{"compound": "near-interface regular Zn–O bond, a-HfO₂ on a-InGa₃Zn₂O₈", "system": "0.3 Å into the amorphous HfO2 from interface 1, total charge 0, reaction: Zn-O + H2 → Zn-H + H-O", "method": "r²SCAN", "remark": "one path at one site in one model; the bonds that change differ from those named; the end differs between HSE06 and r2SCAN; not checked against measurements", "energy of the final state relative to the neutral site alone and H2 in the gas [eV]": 0.60}
{"compound": "gaseous MoHCl3", "system": "name: trichlorohydridomolybdenum", "method": "ωB97M-V//ωB97X-D3(BJ)", "Mo 4d share of the orbital emptied by vertical ionization [%]": 70, "Cl 3p share of the orbital emptied by vertical ionization [%]": 27, "root-mean-square radius of the orbital emptied by vertical ionization [Å]": 1.6}